Simulation summary

Ag<sub>2</sub>Li<sub>2</sub>TiS<sub>4</sub> [I-42m] / PET-OMat-S (machine-learned potential) / shear modulus (VRH average): 15.36 GPa / Young's modulus (Voigt–Reuss–Hill average): 40.68 GPa / elastic modulus C<sub>11</sub>: 64.47 GPa / elastic modulus C<sub>12</sub>: 23.87 GPa / elastic modulus C<sub>13</sub>: 30.05 GPa / elastic modulus C<sub>33</sub>: 51.37 GPa
Rh8Au [I4/mmm], -3% biaxial strain in the (001) plane / PBEsol / computed E<sub>gap</sub>: 0.00 eV